crystal & system & method & remark & initial-state part of the S 2p3/2 shift (relative to S bonded to H and C in gaseous BuSH) [eV] \\
\hline
clean (100) surface of germanium with p(2×2) ordering of buckled dimers & S atom (bonded to H and C, and to Ge of the surface) of intact adsorbed BuSH, surface coverage 0.78 nm⁻² & r2SCAN ΔSCF on r2SCAN+rVV10 geometries & not checked against measurements & 2.55 \\